Computed values

At the r²SCAN level, NbSi2 (P6222, no. 180) (C40, [-12-10](0001) shear, all other σij = 0) shows a Si–Si distance for the most elongated Si–Si neighbor pair under 0% shear strain of 2.557 Å, a Si–Si distance for the most elongated Si–Si neighbor pair under 1.4% shear strain of 2.568 Å, a Si–Si distance for the most elongated Si–Si neighbor pair under 3.5% shear strain of 2.584 Å, a Si–Si distance for the most elongated Si–Si neighbor pair under 7% shear strain of 2.616 Å, a Si–Si distance for the most elongated Si–Si neighbor pair under 10.5% shear strain of 2.655 Å and a Si–Si distance for the most elongated Si–Si neighbor pair under 14% shear strain of 2.703 Å.

According to HSE06, Mo_Ge in Ge-I (at the measured lattice, charge 0, spin 1, about Td symmetry, nucleus: Ge with 4 Ge at 2.45 Å, 4.03 Å from the atom with the most spin, mean of 12 alike) (remark: the isotropic part lacks core polarization) has an isotropic ⁷³Ge hyperfine constant of -5.71 MHz and a ⁷³Ge dipolar hyperfine constant T (A∥ = a_iso + 2T) of -0.28 MHz.

At the ωB97X-D3(BJ) level, Pt(acac)2 + CH3 → Pt(CH3C(O)CHC(CH2)O)(acac) + CH4 in the gas phase (acac: acetylacetonate) shows a molar reaction entropy ΔrS at T = 298 K and p = 1 bar of -0.8 J/(mol K) and a vibrational zero-point term in ΔrH of 4.7 kJ mol⁻¹.

At the binary-encounter-Bethe (BEB) theory on G0W0 levels//ωB97X-D3(BJ) level, gaseous InMe3(NMe3) (name: trimethyl(trimethylamine)indium) (remark: not checked against measurements) shows an electron energy E_max at peak ionization cross section of 73 eV.

According to r2SCAN+rVV10, the reaction Si-N + H2 → Si-H + H-N of one molecule with one Si-N bond in amorphous Si4O5N2 (lowest found in a search over such bonds) (remark: barely checked against measurements; a learned potential made the glass; probably about 0.2 eV too low, to judge by coupled cluster on molecules) has a TS energy (relative to the isolated molecule and bare glass) of 1.23 eV.

According to r2SCAN ΔSCF on r2SCAN+rVV10 geometries, a surface Zn atom (bonded to 4 O; 1.2 Å below the adsorbate-free surface's top heavy atom; one of 4 alike) beside reacted Si2Cl6 (split into Cl5Si2 (on O) and Cl (on Zn)) on hydroxylated wurtzite ZnO(0001) surface with 5.6 OH per nm² in bridge sites (areal coverage of 0.92 per square nanometer) (remark: its lab check passed, but had no case like this; the slab has an unscreened polarization field; the slab's own field lowers the top's lines by roughly 0.2 eV against the substrate's; other products may be lower) has a Zn 2p3/2 relative binding energy (substrate line set to zero) of 0.38 eV and an initial-state part of BE(Zn 2p3/2) − BE(substrate Zn 2p3/2) of 0.22 eV.

At the RPBE level, Al-terminated θ-CuAl2(001)/TiN(001) coincidence interface with Co on the Al site (areal solute density 1/0.72 nm⁻², commensurate 1:4 surface cells, θ = 0°, ε(TiN) = 0.3%, 0.3%) (remark: the same calculation in r2SCAN missed its lab check; an idealized interface, with no sites tried inside the TiN) shows a solute-induced change in the work of separation per solute atom in the Rice-Wang model, solute on the TiN side after fracture (negative = embrittling) of 3.40 eV.

At the r²SCAN level, N_O in A-La2O3 (charge +4, at a 4-fold site of O, C1 but nearly Cs symmetry, atom: the defect's N, with 2 O and 4 La as neighbours) shows a maximum eigenvalue of the atom's 3×3 on-site Hessian block (all other atoms frozen) of 38.1 eV/Å², a middle eigenvalue of the on-site force-constant matrix with all other atoms held fixed of 25.4 eV/Å² and a minimum principal value of the onsite force-constant tensor Φii (all other atoms clamped) of 2.73 eV/Å².